{"compound": "BaAs2F8", "space_group": "C2/m", "method": "r2SCAN+rVV10", "exfoliation energy per unit area [meV/Å^2]": 23.7, "E_exf [meV/atom]": 51, "exfoliation energy E_exf with the layer frozen at its bulk geometry [meV/Å^2]": 28.5, "ionization potential (IP) of the isolated layer [eV]": 7.71}
{"compound": "TcOCl2", "space_group": "Immm", "method": "r2SCAN+rVV10", "exfoliation energy per unit area [meV/Å^2]": 16.6, "E_exf [meV/atom]": 52, "density of states D(E_F) of the free-standing layer [per eV per atom]": 0.39, "work function W of the 2D sheet [eV]": 5.70, "layer height h from lowest to highest nucleus [Å]": 3.47}
{"compound": "Ru2Te3Se", "space_group": "Pm", "method": "r2SCAN+rVV10", "exfoliation energy per unit area [meV/Å^2]": 24.5, "E_exf [meV/atom]": 95, "vacuum level shift ΔE_vac across the layer [eV]": 0.44}
{"compound": "Nb3SBr3Cl4", "space_group": "P3m1", "method": "r2SCAN+rVV10", "exfoliation energy per unit area [meV/Å^2]": 17.7, "E_exf [meV/atom]": 67, "vacuum level shift ΔE_vac across the layer [eV]": 1.10, "layer height h from lowest to highest nucleus [Å]": 3.46, "lattice strain on going from bulk to free-standing monolayer [%]": 0.0}
{"compound": "MgHF3", "space_group": "P21/m", "method": "r2SCAN+rVV10", "exfoliation energy per unit area [meV/Å^2]": 14.5, "E_exf [meV/atom]": 31, "ionization potential (IP) of the isolated layer [eV]": 10.24, "electron affinity E_EA of the free-standing monolayer [eV]": 1.65}
{"compound": "C6H12CaMnO12", "space_group": "C2/c", "method": "r2SCAN+U+rVV10", "exfoliation energy per unit area [meV/Å^2]": 20.0, "E_exf [meV/atom]": 32, "exfoliation energy E_exf with the layer frozen at its bulk geometry [meV/Å^2]": 35.9, "ionization potential (IP) of the isolated layer [eV]": 5.42}
{"compound": "ZnCuBa2", "space_group": "P63/mmc", "method": "r2SCAN+rVV10", "exfoliation energy per unit area [meV/Å^2]": 33.0, "E_exf [meV/atom]": 146, "density of states D(E_F) of the free-standing layer [per eV per atom]": 0.92, "work function W of the 2D sheet [eV]": 2.72, "layer height h from lowest to highest nucleus [Å]": 4.10}
{"compound": "CaCo2Mn4O12", "space_group": "P1", "method": "r2SCAN+U+rVV10", "exfoliation energy per unit area [meV/Å^2]": 23.6, "E_exf [meV/atom]": 26, "ionization potential (IP) of the isolated layer [eV]": 8.74, "electron affinity E_EA of the free-standing monolayer [eV]": 6.29}
{"compound": "ZrSe2S", "space_group": "P21/m", "method": "r2SCAN+rVV10", "exfoliation energy per unit area [meV/Å^2]": 20.4, "E_exf [meV/atom]": 51, "ionization potential (IP) of the isolated layer [eV]": 5.55, "electron affinity E_EA of the free-standing monolayer [eV]": 4.58, "layer height h from lowest to highest nucleus [Å]": 6.43}
{"compound": "C2H5Li2NO6S", "space_group": "Pna21", "method": "r2SCAN+rVV10", "exfoliation energy per unit area [meV/Å^2]": 43.8, "E_exf [meV/atom]": 48, "exfoliation energy E_exf with the layer frozen at its bulk geometry [meV/Å^2]": 78.1, "ionization potential (IP) of the isolated layer [eV]": 5.76}
{"compound": "VCdI4", "space_group": "C2/m", "method": "r2SCAN+U+rVV10", "exfoliation energy per unit area [meV/Å^2]": 12.8, "E_exf [meV/atom]": 65, "ionization potential (IP) of the isolated layer [eV]": 5.99}
{"compound": "VSbTe4", "space_group": "C2/m", "method": "r2SCAN+rVV10", "exfoliation energy per unit area [meV/Å^2]": 19.8, "E_exf [meV/atom]": 91, "exfoliation energy for a more favorable stacking order [meV/Å^2]": 21.2, "density of states D(E_F) of the free-standing layer [per eV per atom]": 0.30, "work function W of the 2D sheet [eV]": 5.29}
{"compound": "In2TiF6", "space_group": "C2/m", "method": "r2SCAN+U+rVV10", "exfoliation energy per unit area [meV/Å^2]": 14.7, "E_exf [meV/atom]": 39, "ionization potential (IP) of the isolated layer [eV]": 6.13, "electron affinity E_EA of the free-standing monolayer [eV]": 3.70, "layer height h from lowest to highest nucleus [Å]": 4.18}
{"compound": "ZnSr", "space_group": "R-3m", "method": "r2SCAN+rVV10", "exfoliation energy per unit area [meV/Å^2]": 36.4, "E_exf [meV/atom]": 158, "density of states D(E_F) of the free-standing layer [per eV per atom]": 0.55, "work function W of the 2D sheet [eV]": 2.68, "layer height h from lowest to highest nucleus [Å]": 3.96}
{"compound": "SnIr2S5", "space_group": "P2/m", "method": "r2SCAN+rVV10", "exfoliation energy per unit area [meV/Å^2]": 19.1, "E_exf [meV/atom]": 31, "ionization potential (IP) of the isolated layer [eV]": 6.53}
{"compound": "GeS", "space_group": "P63mc", "method": "r2SCAN+rVV10", "exfoliation energy per unit area [meV/Å^2]": 16.1, "E_exf [meV/atom]": 84, "vacuum level shift ΔE_vac across the layer [eV]": 0.53, "layer height h from lowest to highest nucleus [Å]": 1.34}
{"compound": "Cu(IO3)2·2H2O", "space_group": "P21/c", "method": "r2SCAN+rVV10", "exfoliation energy per unit area [meV/Å^2]": 65.4, "E_exf [meV/atom]": 114, "ionization potential (IP) of the isolated layer [eV]": 7.11}
{"compound": "Sn2SeS3", "space_group": "R-3m", "method": "r2SCAN+rVV10", "exfoliation energy per unit area [meV/Å^2]": 15.4, "E_exf [meV/atom]": 61, "exfoliation energy for a more favorable stacking order [meV/Å^2]": 16.2}
{"compound": "Te2SO7", "space_group": "Pmn21", "method": "r2SCAN+rVV10", "exfoliation energy per unit area [meV/Å^2]": 45.6, "E_exf [meV/atom]": 93, "exfoliation energy E_exf with the layer frozen at its bulk geometry [meV/Å^2]": 65.1}
{"compound": "Li2(N2H4)(BH4)2", "space_group": "P212121", "method": "r2SCAN+rVV10", "exfoliation energy per unit area [meV/Å^2]": 18.2, "E_exf [meV/atom]": 25, "ionization potential (IP) of the isolated layer [eV]": 6.72, "electron affinity E_EA of the free-standing monolayer [eV]": 0.56, "layer height h from lowest to highest nucleus [Å]": 5.43}
{"compound": "NbMnTe2", "space_group": "Cmce", "method": "r2SCAN+rVV10", "exfoliation energy per unit area [meV/Å^2]": 22.6, "E_exf [meV/atom]": 75, "exfoliation energy for a more favorable stacking order [meV/Å^2]": 22.8, "density of states D(E_F) of the free-standing layer [per eV per atom]": 0.26, "monolayer band overlap [eV]": 0.55}
{"compound": "Ca4Te3", "space_group": "R-3m", "method": "r2SCAN+rVV10", "exfoliation energy per unit area [meV/Å^2]": 85.4, "E_exf [meV/atom]": 205, "density of states D(E_F) of the free-standing layer [per eV per atom]": 0.57, "work function W of the 2D sheet [eV]": 3.75, "layer height h from lowest to highest nucleus [Å]": 11.27}
{"compound": "Sb2Se3", "space_group": "R-3m", "method": "r2SCAN+rVV10", "exfoliation energy per unit area [meV/Å^2]": 19.7, "E_exf [meV/atom]": 55, "ionization potential (IP) of the isolated layer [eV]": 5.59}
{"compound": "Sr2CaN", "space_group": "Immm", "method": "r2SCAN+rVV10", "exfoliation energy per unit area [meV/Å^2]": 49.8, "E_exf [meV/atom]": 242, "density of states D(E_F) of the free-standing layer [per eV per atom]": 0.47, "work function W of the 2D sheet [eV]": 2.76, "M_tot (monolayer) [μB per formula unit]": 0.03}
{"compound": "PdTe", "space_group": "R-3m", "method": "r2SCAN+rVV10", "exfoliation energy per unit area [meV/Å^2]": 45.7, "E_exf [meV/atom]": 159, "density of states D(E_F) of the free-standing layer [per eV per atom]": 0.76, "work function W of the 2D sheet [eV]": 5.01, "layer height h from lowest to highest nucleus [Å]": 3.99}
{"compound": "Ca2SeCl2", "space_group": "R-3m", "method": "r2SCAN+rVV10", "exfoliation energy per unit area [meV/Å^2]": 10.6, "E_exf [meV/atom]": 31, "exfoliation energy for a more favorable stacking order [meV/Å^2]": 12.0, "ionization potential (IP) of the isolated layer [eV]": 6.74}
{"compound": "BaS2F10", "space_group": "C2/c", "method": "r2SCAN+rVV10", "exfoliation energy per unit area [meV/Å^2]": 12.8, "E_exf [meV/atom]": 23, "ionization potential (IP) of the isolated layer [eV]": 7.97, "electron affinity E_EA of the free-standing monolayer [eV]": 2.64}
{"compound": "LuOAt", "space_group": "P4/nmm", "method": "r2SCAN+rVV10", "exfoliation energy per unit area [meV/Å^2]": 17.9, "E_exf [meV/atom]": 45, "ionization potential (IP) of the isolated layer [eV]": 5.60}
{"compound": "AuAgBa4", "space_group": "C2/c", "method": "r2SCAN+rVV10", "exfoliation energy per unit area [meV/Å^2]": 38.1, "E_exf [meV/atom]": 200, "density of states D(E_F) of the free-standing layer [per eV per atom]": 0.82, "work function W of the 2D sheet [eV]": 2.42, "layer height h from lowest to highest nucleus [Å]": 6.87}
{"compound": "CaIF", "space_group": "P4/nmm", "method": "r2SCAN+rVV10", "exfoliation energy per unit area [meV/Å^2]": 14.7, "E_exf [meV/atom]": 39, "ionization potential (IP) of the isolated layer [eV]": 6.75}
{"compound": "ZnS2O6F2", "space_group": "P-3", "method": "r2SCAN+rVV10", "exfoliation energy per unit area [meV/Å^2]": 12.3, "E_exf [meV/atom]": 24, "ionization potential (IP) of the isolated layer [eV]": 8.30, "electron affinity E_EA of the free-standing monolayer [eV]": 2.12}
{"compound": "Co2AsTe2", "space_group": "P63/mmc", "method": "r2SCAN+rVV10", "exfoliation energy per unit area [meV/Å^2]": 24.4, "E_exf [meV/atom]": 57, "density of states D(E_F) of the free-standing layer [per eV per atom]": 0.37, "work function W of the 2D sheet [eV]": 4.79, "layer height h from lowest to highest nucleus [Å]": 5.28}